Computed values

[LAK ΔSCF on r²SCAN geometries] non-crystalline In–Ga–Zn oxide with [In]:[Ga]:[Zn] = 1:4:1, Ga atom (neighbours O at 1.83, 1.85, 1.87 and 1.89 Å; nearest metal Zn at 3.06 Å), non-defective cell, melt-quench realization 2 (remark: not checked against measurements; a learned potential made the glass): Ga 2p binding energy relative to the average for gallium in the defect-free film = -0.01 eV
[HSE06 on r²SCAN geometries] amorphous InGaZnO4 (cooled at 3 K/ps), O atom (bonded to 1 In and 3 Zn; 2.92 Å from the defect) at an O vacancy holding one H (charge -1; as H on metal; the missing O was bonded to 3 In; nearest metals In at 1.9 Å, In at 1.9 Å, In at 2.0 Å, Zn at 2.9 Å and Ga at 3.5 Å) (remark: such values missed their lab check; a learned potential made the glass; metals trap two of the electrons, and in HSE06 such forms are almost never as stable as charge +1; includes a lasting rearrangement of the glass): ¹⁷O C_Q = -2.36 MHz
[DFT-HSE06] a Ge dangling bond (backed by two Si and one Ge) with added H near the interface of SiO2 on relaxed Si0.5Ge0.5(001), 0.5 Å into the Si0.5Ge0.5 from interface 2 (remark: one site in one model): total spin magnetization in charge state 0 = 0.00 μ_B
[DFT-HSE06] amorphous gallium zinc oxide (Ga:Zn = 1:1 in atomic ratio) with interstitial oxygen, at a site where it rests at charge 0 as a peroxide ion, with O bonded to Ga at 1.98 Å, Zn at 2.15 Å, and O bonded to Ga at 1.92 Å, Zn at 1.98 Å, Zn at 2.15 Å, Fermi level at the conduction band minimum, against ½O2 (remark: a learned potential made the glass; not checked against measurements, and a related check on crystals missed; one site in one model): E^f (q = 0) = 1.11 eV, E^f (q = -2) = -1.53 eV
[transition-state theory on r²SCAN+rVV10] amorphous Si3N4, surface groups: 4.3 NH2/nm² + 4.3 NH/nm², MoCl5 adsorbed, 1.16 nm² supercell (remark: not checked against measurements; includes a surface proton's move; one patch of a glass that a learned potential made; the slab has a lower form): Arrhenius activation energy of molecular desorption at 250 °C = 2.36 eV, base-10 logarithm of the Arrhenius A factor for non-dissociative desorption in s⁻¹ at 250 °C = 18.5, log10 of the rate coefficient for molecular desorption in s⁻¹ at 150 °C = -9.7, log10 of the rate coefficient for molecular desorption in s⁻¹ at 250 °C = -4.3, log10 of the rate coefficient for molecular desorption in s⁻¹ at 350 °C = -0.6, log10 of the rate coefficient for molecular desorption in s⁻¹ at 450 °C = 2.0
[RPBE] asymmetric 54.0° grain boundary (-2 -11 8)/(-4 -1 2) (Σ63) in fcc Cu (remark: not checked against measurements): interfacial energy of the grain boundary = 0.79 J m⁻²
[HSE06//r²SCAN+rVV10] (0001) face of α-quartz SiO2 with 9.7 geminal silanols per nm², after 6.3 OH per nm² were substituted by Cl, 1.44 nm² surface cell: vacuum level shift relative to the unmodified surface, referenced to the electrostatic potential deep in the slab = 0.42 eV
[rev-vdW-DF2] Al in place of one N atom 2.4 Å below the N-terminated ε-TaN(10-11) surface (remark: this method missed its lab check on pure metals; metastable, as a structure with a displaced host atom lies lower): substitution energy (Al taken from solid Al, N returned to gaseous NH3 minus 3/2 H2) = 6.71 eV, impurity segregation energy, E(this site) − E(same site type 4.8 Å deep) = -1.41 eV
[a collision-limit estimate on CCSD(T)//PBE0-D3(BJ)] gas-phase reaction TiCl3(acac) → TiCl2(acac) + Cl, acac: acetylacetonato (remark: not checked against measurements): upper-bound log10 k(p→∞) at 200 °C, with k in s⁻¹ = -16.0, upper-bound log10 k(p→∞) at 300 °C, with k in s⁻¹ = -10.3, upper-bound log10 k(p→∞) at 400 °C, with k in s⁻¹ = -6.3
[r²SCAN+rVV10//rev-vdW-DF2] CHCCH adsorbed on Mo(110) (remark: the same calculation in rev-vdW-DF2 missed its lab check): formation energy (reference species: CH4(g), H2(g)) = 2.25 eV
[transition-state theory on rev-vdW-DF2//r²SCAN+rVV10] native oxide of molybdenum, modeled as amorphous MoO3 with 4.1 OH per nm², acetylacetone (enol) adsorbed, 1.46 nm² supercell (remark: not checked against measurements; a structure isn't fully relaxed; one patch of a glass that a learned potential made): Arrhenius activation energy of molecular desorption at 250 °C = 0.73 eV, log10 of the rate coefficient for molecular desorption in s⁻¹ at 150 °C = 9.8, log10 of the rate coefficient for molecular desorption in s⁻¹ at 250 °C = 11.5, log10 of the rate coefficient for molecular desorption in s⁻¹ at 350 °C = 12.6
[HSE06 at r²SCAN's lattice] cubic diamond (carbon), (As(C) + N(C)) complex, Cs-symmetric defect, net charge 0 (remark: further local modes may be missing): average distance between the defect N atom and 2 neighboring C atoms = 1.375 Å
[DFT-r2SCAN] tetragonal P42/nmc HfO2 with Ga and Nb substituting 12.5% and 12.5% of the cations, respectively, fully relaxed, single Hf24Ga4Nb4O64 SQS (remark: the same calculation in r2SCAN+rVV10 missed its lab check; the tetragonal cell is distorted, and is tetragonal only on average; the cell is held, and may deform if free; linear only in small fields): tr(ε^S)/3 (static, relative) = 40.3, minimum principal static dielectric constant (clamped, constant strain) = 17.9, intermediate principal value of the clamped static dielectric tensor = 47.8, highest principal static relative permittivity at constant strain = 55.2
[scalar-relativistic PBE0] neutral Pd atom interacting with a neutral In atom in vacuum, zero of energy at infinitely separated atoms, lowest electronic state obtained (remark: not checked against measurements): E_int at R = 1.4 Å = 44.22 eV, E_int at R = 1.5 Å = 27.54 eV, E_int at R = 1.6 Å = 16.68 eV, E_int at R = 1.8 Å = 5.046 eV, E_int at R = 2 Å = 0.254 eV, E_int at R = 2.2 Å = -1.561 eV
[DFT-r2SCAN] monoclinic zirconia (space group P21/c, No. 14), (C(O) + Si(Zr)) complex, charge +2, at a 3-fold site of O, C1 symmetry, local vibrational mode: the highest of 2 (remark: its lab check passed, but had no case like this): harmonic isotopic shift Δν relative to ¹²C on ¹³C labeling of the defect's C atom = -26.8 1/cm, ²⁸Si→³⁰Si isotope shift of the harmonic frequency for the defect's Si atom = -2.4 1/cm, harmonic isotopic shift on replacing ¹⁶O with ¹⁸O at a site 1.42 Å from the defect's C = -9.7 1/cm
[r²SCAN ΔSCF on r²SCAN+rVV10 geometries] hydroxylated monoclinic HfO2(-111) surface (2.3 terminal OH/nm², 2.3 bridging OH/nm²), surface O atom (bonded to H and Hf, and to Zn of the adsorbate; accepting an H bond from O; level with the adsorbate-free surface's top heavy atom) beside intact adsorbed ZnEt2, at a coverage of 0.76/nm² (remark: its lab check passed, but had no case like this): O 1s core ionization energy (relative to the vacuum level of the surface with no adsorbate, calibrated using one experimental peak) = 536.61 eV, O 1s binding energy shift relative to the substrate peak = 1.40 eV, O 1s XPS shift due to initial-state effects, measured from the substrate's own peak = 0.38 eV, final-state (screening) contribution to the O 1s binding energy shift from the substrate line = 1.02 eV